Calculated properties

[optB86b-vdW on r2SCAN geometries] W2C (space group P-31m), Ga on W's site, rich limits set by the pure elements or spontaneous vacancies, ignoring other compounds (remark: not checked against measurements): Ga impurity formation energy in the W-rich limit, referenced to bulk Ga = 1.69 eV, Ga impurity formation energy in the C-rich limit, referenced to bulk Ga = 1.61 eV
[r2SCAN] bromellite (beryllium oxide), vacancy-B pair (v(Be)–B(Be)), charge -1, Cs symmetry, atom: the defect's B, with 4 O as neighbours: highest local vibrational mode (LVM) frequency with only this atom allowed to move = 955 cm⁻¹, middle principal Einstein frequency of the atom with the rest of the lattice held fixed = 773 cm⁻¹, Einstein wavenumber along the softest principal axis (all other atoms fixed) = 765 cm⁻¹
[r2SCAN ΔSCF] amorphous In-Ga-Zn-O (In:Ga:Zn = 1:1:4), O atom (neighbours Ga at 1.91 Å (which has 4 O), Ga at 1.98 Å (4 O), Zn at 2.03 Å (4 O), In at 2.29 Å (5 O); 3.05 Å from the defect) at an O vacancy (charge +2; the missing O was bonded to 2 In and 2 Zn; nearest metals Zn at 2.2 Å, Zn at 2.2 Å, Ga at 2.7 Å, In at 2.8 Å and In at 2.9 Å) (remark: not checked against measurements; a learned potential made the glass; without the cell's charged background, about 0.2 eV higher per unit of positive charge): core-electron binding energy shift ΔCEBE of O 1s from the O mean in the defect-free film = 0.79 eV
[ωB97M-V/C-PCM//B3LYP-D4] wet-chemical oxidation of the Ge-Ge bond in the germanium model cluster Ge(GeH3)2(OH)-GeH3 by aqueous H2O2 containing HCl, extra explicit H2O: 3, etchant: 1 M and preassociated, oxidation: single-step (remark: this method missed its lab check; the change with temperature is unreliable; ωB97M-V's barriers for Ge and SiGe are far above those from measured etch rates): per-bond log10 TST rate (rate in s⁻¹) for 1 M preassociated etchant at T = 80 °C = -7.6
[transition-state theory with Eckart tunneling on ωB97M-V//ωB97X-D3(BJ)] gas-phase ligand-exchange reaction TaH(CH3)2Cl2 + AlH3 → TaH2(CH3)Cl2 + AlH2(CH3) (remark: not checked against measurements; overstated, as the saddle lies below the reactants): decadic logarithm of the fraction of reactive collisions in the infinite-pressure limit at 100 °C = -0.4, decadic logarithm of the fraction of reactive collisions in the infinite-pressure limit at 200 °C = -1.2, decadic logarithm of the fraction of reactive collisions in the infinite-pressure limit at 300 °C = -1.8, decadic logarithm of the fraction of reactive collisions in the infinite-pressure limit at 400 °C = -2.3
[RPBE//rev-vdW-DF2] N2H4* → 2 NH2* over molybdenum(110) bearing 2.3 (EtCp) per nm², slab area 1.75 × 10⁻¹⁴ cm² per cell (remark: not checked against measurements): reaction energy with each species adsorbed separately = -2.07 eV
[rev-vdW-DF2] hydroxylated α-Al2O3(0001) with a bridging OH density of 15.3 nm⁻², band of the bend of CH bonded to two C (mixed with the C-C stretch of CH bonded to two C; antisymmetric deformation of CH3 bonded to C; the highest in wavenumber of 7 such; one mode per cell) at the reacting site after the step O-H* + Hf(MeCp)2Me(OMe) → O-Hf(MeCp)2(OMe)* + CH4, computational cell 1.4 nm² in area (remark: not checked against measurements; the product may have lower forms): IR band intensity per simulation cell (electric field along the surface normal) = 3.8 km/mol
[G0W0@ωB97X-D3(BJ)//ωB97X-D3(BJ)] gaseous GeH2F, name: fluorogermyl radical (remark: not checked against measurements): BE of occupied level 7 (levels counted from the highest, degeneracies grouped) = 15.3 eV, BE of occupied level 8 (levels counted from the highest, degeneracies grouped) = 18.6 eV, BE of occupied level 9 (levels counted from the highest, degeneracies grouped) = 19.2 eV, BE of occupied level 10 (levels counted from the highest, degeneracies grouped) = 35.8 eV
[optB88-vdW//rev-vdW-DF2] the reaction SiH3CH3* → SiH2CH3* + H* on Si-terminated Mo3Si(110) precovered with 3.7 N(CH3)2 per nm², 1.35 nm² cell (remark: the same calculation in rev-vdW-DF2 missed its lab check on clean surfaces' barriers; the layer rearranges into a higher form than its reference, and a lower one may exist; the search may have missed a lower arrangement of the layer): energy barrier for the surface reaction from the adsorbed initial state = 0.42 eV, activation energy of the reverse reaction from the separately adsorbed products = 0.28 eV, ETS − E(gas-phase reactant) = -0.66 eV, ΔΔE_TS (covered − clean, each vs. gas phase) = 0.26 eV
[r2SCAN] monoclinic gallium oxide, Ti-N pair (Ti(Ga)–N(O)), 0 charge state, on the oxygen site coordinated by 3 Ga at 1.84 to 1.94 Å and the gallium site coordinated by 6 O at 1.94 to 2.07 Å (remark: such values missed their lab check): initial-state chemical shift of the O 1s binding energy with respect to the defect-free host, averaged over 2 atoms located 2.3 Å from the center of the defect = 0.27 eV, initial-state chemical shift of the O 1s binding energy with respect to the defect-free host, averaged over 2 atoms located 2.4 Å from the center of the defect = 0.03 eV, oxygen 1s initial-state core-level shift (CLS) in binding energy with respect to the pristine crystal, for the one atom with the lower value among 2 inequivalent types 3.0 Å from the center of the defect = 0.00 eV, initial-state O 1s core-level binding energy shift relative to the pristine crystal for an atom 3.0 Å from the defect center (higher value of 2 inequivalent site types at that distance) = 0.09 eV, defect-induced change in the 1s binding energy of one oxygen atom 3.1 Å from the center of the defect (initial-state model, relative to the perfect crystal) = -0.24 eV, defect-induced change in the 1s binding energy of one oxygen atom 3.2 Å from the center of the defect (initial-state model, relative to the perfect crystal) = -0.03 eV
[RPBE on r2SCAN geometries] cubic hafnium carbide (HfC) (space group Fm-3m), ruthenium impurity atoms dissolved, chemical potentials bounded by the elemental phases or spontaneous vacancy formation, competing compounds not considered (remark: the same calculation in r2SCAN missed its lab check; this route is in doubt): Hf-rich equilibrium activation enthalpy of diffusion via V_Hf, with its most stable site as the zero of energy = 10.52 eV, activation energy for Hf-vacancy-mediated diffusion at equilibrium under C-rich conditions, referenced to the most stable site = 9.40 eV
[rev-vdW-DF2 with spin-orbit coupling] a bilayer of GaSe-type Ga2SeTe (Te-Ga-Ga-Se from the bottom) on GaSe-type Ga2SeTe (Se-Ga-Ga-Te from the bottom) in AbbA BccB stacking, sites lettered from the bottom, anions in capitals (remark: not checked against measurements): vacuum-aligned VBM at Γ (upper-side vacuum) = -5.335 eV, share of the VBM partial charge density in layer 1 from the bottom = 38 %, share of the VBM partial charge density in layer 2 from the bottom = 62 %, conduction band minimum at Γ relative to the top vacuum level = -4.638 eV, proportion of the conduction-band-edge state localised in layer 1 from the bottom = 52 %, proportion of the conduction-band-edge state localised in layer 2 from the bottom = 48 %
[harmonic transition-state theory on r2SCAN+rVV10//rev-vdW-DF2] the reaction chd* → cyclo[CH2CHCHCHCHCH]* + H* on Ru(0001) precovered with 1.3 PhEt per nm², 1.59 nm² cell, PhEt: ethylbenzene, chd: 1,3-cyclohexadiene (remark: the same calculation in rev-vdW-DF2 missed its lab check on clean surfaces' barriers; any barrier to entering the layer is left out; may be too fast, as any rise to the separated fragments isn't counted): decadic logarithm of the reactive sticking coefficient at 300 °C in the absence of blocking by the layer = 0.0
[RPBE on r2SCAN+rVV10 geometries] shorted parallel-plate capacitor made of (0001)-oriented WZ Al0.67Sc0.33N and (111)-oriented, titanium-terminated TiN electrodes, 8 cation planes thick, ordered alloy with zigzag chains of the rarer cation, rock-salt TiN strained to fit the film, abrupt single-domain model, with 1/3 H added for each outermost cation at its top interface, at the top electrode (remark: the same calculation in r2SCAN+rVV10 missed its lab check; the electrode is strained by up to 5.6%; includes any change in the interface's bonding): change in electron barrier height on polarisation reversal (pointing away from the electrode minus towards it) = -0.67 eV
[LDA on r2SCAN+rVV10 geometries] vacuum-separated HfO2 (101) slab containing 8 cation planes and constructed from the non-centrosymmetric orthorhombic structure (space group Pca2_1), polar axis [001], coverage of 4 H2O per 36 Å² on each face, with 1 H⁺ per 36 Å² shifted from the positive face to the negative face (remark: not checked against measurements; the bare film is only metastable): total adsorption energy E_ads of H2O per cell, referenced to the clean film (negative = exothermic) = -14.546 eV
[RPBE//r2SCAN+rVV10] Cl-terminated Si0.5Ge0.5(100)-(2×1) surface with one Cl per dimer atom, etch step (*GeCl)(*Si)2SiCl + H(g) → (*Si)2SiHCl + *GeCl• (H• breaking the Si-Ge dimer bond, from the Si side), one Si whose initial neighbour distances are Cl 2.05, Si 2.35, Si 2.36, Ge 2.47 Å, in a 1.22 nm² cell (remark: not checked against measurements; one random arrangement of the alloy): reaction energy ΔEr from the isolated reactants to the product = -1.25 eV
[r2SCAN] indium gallium oxide (amorphous, 2 In per 1 Ga), O atom (bonded to 4 In; 2.38 Å from the defect) at an O vacancy (charge +2; the missing O was bonded to 4 In; nearest metals In at 2.2 Å, In at 2.3 Å, In at 2.3 Å, In at 2.5 Å and In at 3.6 Å) (remark: such values missed their lab check; a learned potential made the glass): NQCC C_Q for ¹⁷O = -1.86 MHz, EFG asymmetry parameter η = 0.28
[r2SCAN+rVV10] clean GaN(10-10), gain peak (mostly the antisymmetric deformation of CH3 bonded to Si) in the infrared difference spectrum (after less before, reacting groups only, field normal to the surface, 20 cm-1 line width) of the step SiMe3(NMe2) → SiMe3* + NMe2*, computational cell 1.0 nm² in area (remark: the product may have lower forms): harmonic vibrational frequency = 1470 cm⁻¹
[LDA] polar orthorhombic (Pca21) HfO2 with Sr on 3.12% of the cation sites and W on 3.12% of the cation sites, zero external stress, one Hf30SrWO64 SQS supercell, one domain, index 1 for the long axis and 3 for the polar axis, pointing along P relative to fluorite (remark: not checked against measurements): 33 component of the piezoelectric strain tensor d = -2.7 pm/V, 31 component of the piezoelectric strain tensor d = -2.4 pm/V, 32 component of the piezoelectric strain tensor d = -1.6 pm/V, 15 component of the piezoelectric strain tensor d = -1.8 pm/V, 24 component of the piezoelectric strain tensor d = 8.1 pm/V, d33,f piezo coefficient of a clamped thin film (c-axis direction) = -4.06 pm/V
[TASK on r2SCAN geometries] InP (F-43m) with Sb on 3.12% of the P sites (6.1×10²⁰ cm⁻³), periodic array of neutral dopants, at the undoped r2SCAN+rVV10 lattice, no spin-orbit coupling (remark: not checked against measurements): conduction band velocity renormalization v/v_undoped at the nominal Fermi level for one electron per dopant (corrected for Brillouin-zone folding) = 1, conduction-band spectral weight after unfolding, at the energy one electron per impurity atom would reach = 97 %, projection of the conduction band onto Sb atoms at the Fermi energy for one electron per dopant atom = 1.0 %, replaced-atom character of the undoped conduction band at the energy corresponding to a filling of one electron per dopant = 1.4 %
[HSE06 (partly with r2SCAN force constants) + T-matrix] cubic carbon (C) (space group Fd-3m), substitutional Mo impurity (Mo(C)), defect charge -1, spin magnetic moment 1 μB (remark: not checked against measurements; leaves out scattering by the defect's spin or reorientation; rough, as its electronic state depends on the k-points; the force constants are rough): lowest phonon scattering resonance frequency (sharp or broad) from phase-shift analysis = 5.3 THz
[rev-vdW-DF2] adsorbate-free Ta(110) surface, ordered monolayer of the carboxylic acid C7H6O2 (R-COOH → RCOO* + ½ H2, R = phenyl), surface density 3.72 molecules per nm², 2 in each cell (remark: this kind of calculation missed its lab check; such tilts were far too large; a carboxylate has bent over, and binds through its carbon too): avg. tail tilt vs. surface normal = 27.5 degrees
[r2SCAN] rutile TiO2 (space group P42/mnm), Ni on Ti's site, net spin 0 μB at charge 0 and 1 μB at charge -1 (remark: the same atoms are lower as another defect; the spin is unsure; a lower electronic state was found; depends on the cell's size; such energies were too low in their lab check): photon energy of vertical emission on electron capture at charge 0, if radiative = 1.07 eV
[LAK on r2SCAN geometries] amorphous In-Ga-Zn-O (In:Ga:Zn = 3:2:1), O atom (bonded to 2 In and 2 Ga; 3.87 Å from the defect) at an O vacancy with one H 2.0 Å away (charge -1; as H on metal; the missing O was bonded to 3 In and 1 Ga; the metals nearest to the vacant site are Ga at 1.8 Å, In at 1.8 Å, In at 2.2 Å, In at 2.4 Å and Ga at 3.8 Å) (remark: such values missed their lab check; a learned potential made the glass; it may ionize in a larger cell; metals trap two of the electrons, and in HSE06 such forms are almost never as stable as charge +1): NQCC C_Q for ¹⁷O = 2.43 MHz